DFT results

CaO2 (No. 152), gap: G0W0 by the Bethe-Salpeter equation (on r2SCAN's bands) -> BSE-calculated electron–hole binding energy of the lowest-lying spin-singlet exciton 2.641 eV, E(first non-dark singlet) − E(S1) 0.000 meV, energy of the lowest singlet exciton relative to the lowest triplet 1141.5 meV
Cl2OTa (No. 12) by the Bethe-Salpeter equation (on r2SCAN's bands) -> BSE-calculated electron–hole binding energy of the lowest-lying spin-singlet exciton 0.757 eV, energy of the lowest singlet exciton relative to the lowest triplet 321.8 meV, E(first non-dark singlet) − E(S1) 0.000 meV
CaCl2SSn (No. 44) by the Bethe-Salpeter equation (on r2SCAN's bands) -> BSE-calculated electron–hole binding energy of the lowest-lying spin-singlet exciton 0.633 eV, splitting between the lowest singlet and the lowest bright exciton 0.000 meV, E(first non-dark singlet) − E(S1) 0.000 meV, first bright exciton's total oscillator strength 1.81 per nm³, oscillator strength f of the lowest-energy bright exciton, maximized over light polarization 5.4 per nm³, energy of the lowest singlet exciton relative to the lowest triplet 442.1 meV
BaK2Mo2O8 (No. 160), gap: G0W0 by the Bethe-Salpeter equation (on r2SCAN's bands) -> BSE-calculated electron–hole binding energy of the lowest-lying spin-singlet exciton 2.630 eV, splitting between the lowest singlet and the lowest bright exciton 425 meV, E(first non-dark singlet) − E(S1) 138 meV, first bright exciton's total oscillator strength 0.23 per nm³, oscillator strength f of the lowest-energy bright exciton, maximized over light polarization 0.3 per nm³, energy of the lowest singlet exciton relative to the lowest triplet 434.8 meV